Calculations on SnPt4S3Se7 [P3m1] with r²SCAN+rVV10 yield a V/N of 21 Å^3/atom.

With DFT-PBEsol, we obtain for BaScCu2Ge2 [P-3m1] (cell parameters taken from BaYCu2Ge2) a ρλ figure of merit for c-axis transport of 31.58 10⁻¹⁶ Ω m².

Calculations on Ag2PtF6 [R-3] with r²SCAN+SOC (remark: doubtful) yield a hole effective mass (harmonic mean over directions) of 6.751 m_0.

With rVV10, we obtain for 1T-titanium disulfide [P-3m1] a density of states within about 0.4 eV of the Fermi energy of 0.253 states/eV per atom and a highest zone-center phonon frequency of the computed cell of 348.3 1/cm.

With SevenNet-0 (machine-learned potential), we obtain for La5ScIn2N2 [I4/mmm] an E_form of -0.9 eV/atom.

Calculations on W2IrCo [P4/mmm] (cell parameters taken from W2IrRh) with DFT-r2SCAN yield a density of states within about 0.2 eV of the Fermi energy of 0.570 states/eV per atom, an average band velocity magnitude at E_F of 5.264 10⁵ m/s, a ħω_p (directional average) of 6.021 eV, a free-carrier plasma energy in the ab plane of 6.526 eV, a Drude ħω_p (c-axis component) of 4.857 eV and an orientationally averaged ρλ figure of merit of 9.008 10⁻¹⁶ Ω m².

Calculations on Ta3GeC [Cmcm] with DFT-HSE06 yield a V/N of 14 Å^3/atom.

Calculations on PbGaAlO4 [P4/nbm] with MACE-MPA-0 (machine-learned potential) yield an elastic modulus C44 of 16.74 GPa, a Poisson's ratio from the Hill-averaged bulk and shear moduli of 0.309, a polycrystalline longitudinal sound velocity of 4.206 km/s, an aggregate shear-wave velocity V_S of 2.210 km/s and an elastic Debye temperature θ_D of 296.5 K.

With RPA@r²SCAN, we obtain for LaNiP [I41md] an E_form of -1.2 eV/atom.

With rSCAN, we obtain for In6P2AsSb3 [P3m1] (remark: doubtful: it includes the strain energy of another functional's geometry) an E_form of -0.3 eV/atom.

Calculations on MgCd4S2Te3 [R3m] with PET-MAD-S 1.6 (machine-learned potential) yield an elastic modulus C44 of 12.10 GPa, a Poisson's ratio from the Hill-averaged bulk and shear moduli of 0.354, a polycrystalline longitudinal sound velocity of 3.526 km/s, an aggregate shear-wave velocity V_S of 1.674 km/s and an elastic Debye temperature θ_D of 179.2 K.

With DFT-r2SCAN, we obtain for HfTaAl [Ima2] an E_form of -0.3 eV/atom.

Calculations on Hg8SSe7 [P3m1] with DFT-PBEsol yield an E_form of -0.2 eV/atom.

With DFT-PBEsol, we obtain for Ca3SnS4 [P4/mmm] an E_form of -1.8 eV/atom.

Calculations on RbYIn2I6 [R3] with r²SCAN+SOC yield an E_form of -1.3 eV/atom.

With DFT (LDA), we obtain for AlSiTe [R-3m] a frequency of the lowest Γ-point optical mode (negative values denote imaginary frequencies) of 43.68 1/cm.

With DFT (LDA), we obtain for Ga4PAs2Sb [Pmm2] a frequency of the lowest Γ-point optical mode (negative values denote imaginary frequencies) of 55.53 1/cm.

With DFT-PBEsol, we obtain for Ag2Sb [C2/c] a bulk modulus K of 91 GPa.

With DFT-r2SCAN, we obtain for Cu2Al [Cmmm] a ρ_calc of 6.900 g/cm3, an average nearest-neighbor distance ⟨d_NN⟩ of 2.528 Å, a cell parameter a of 3.820 Å, a cell parameter along the b axis of 11.50 Å, a cell length c of 3.376 Å and a ⟨d⟩ from the Cu site to its 12 NNs of 2.601 Å.

Calculations on orthorhombic tungsten monoboride with DFT (LDA) yield a density of states within about 0.2 eV of the Fermi energy of 0.398 states/eV per atom and an average band velocity magnitude at E_F of 6.644 10⁵ m/s.

Calculations on Mg2RuGa3 [R-3m] (ε_biax = -3% in the (0001) plane) with DFT-PBEsol yield a frequency of the lowest Γ-point optical mode (negative values denote imaginary frequencies) of 49.19 1/cm.

When BaO (Fm-3m) is measured, the formation enthalpy is -548.1 kJ/mol (cubic, 298 K). Calculations on rock-salt BaO [Fm-3m] with RPA@r²SCAN yield an E_form of -2.8 eV/atom.

Calculations on Mo4C3 [Cmmm] with PET-MAD-S 1.6 (machine-learned potential) yield a VRH shear modulus G of 150.2 GPa, a Hill Young's modulus E_H of 386.9 GPa, a Poisson's ratio from the Hill-averaged bulk and shear moduli of 0.288, a polycrystalline longitudinal sound velocity of 7.494 km/s, an aggregate shear-wave velocity V_S of 4.090 km/s and an elastic Debye temperature θ_D of 609.0 K.

With PET-OMat-S (machine-learned potential), we obtain for ZrTi5W2Zn4 [I4/mmm] a V/N of 16 Å^3/atom.

With DFT-HSE06, we obtain for InGa3N2As2 [P3m1] (remark: doubtful: it includes the strain energy of another functional's geometry) an E_form of 0.0 eV/atom.

With SCAN, we obtain for Ca2IrAgC [P4/mmm] a V/N of 20 Å^3/atom.

Calculations on VMo [Fd-3m] with RPA@r²SCAN yield an E_form of -0.1 eV/atom.

Calculations on Ti2Si3C5 [P3m1] with SCAN yield a computed lowest direct bandgap of 0.973 eV.

With OFR2, we obtain for Cd2Zn3O5 [R3m] a V/N of 13 Å^3/atom.

With HISS, we obtain for HfZr3C4 [Cmmm] a V/N of 13 Å^3/atom.

With PET-MAD-S 1.6 (machine-learned potential), we obtain for Ag2CdZrS4 [I-42m] (ε_biax = -0.5% in the (100) plane) a frequency of the lowest Γ-point optical mode (negative values denote imaginary frequencies) of 37.57 1/cm.

With rSCAN, we obtain for MoGaB4 [P6/mmm] an E_form of 0.0 eV/atom.